Computed values

When a surface N atom (bonded to 2 H and 2 Si; donating 2 H bonds to O; 1.3 Å below the adsorbate-free surface's top heavy atom) beside intact adsorbed ZrCl4 on β-Si3N4(0001) slab terminated by 6.0 OH and 6.0 NH per square nanometer of surface (coverage 0.67 per nm²) is calculated with r2SCAN ΔSCF on r2SCAN+rVV10 geometries (remark: its lab check passed, but had no case like this; the surface is metastable, as it has a lower form; a bond of the surface opens), the EB(N 1s) (adsorbate-free surface E_vac = 0, calibrated to one experimental line) is 405.85 eV, the N 1s core-level shift with respect to the substrate line is 3.02 eV, the N 1s core-level shift excluding final-state screening, relative to the same line of the substrate is 2.39 eV and the N 1s final-state shift vs. the substrate line is 0.63 eV.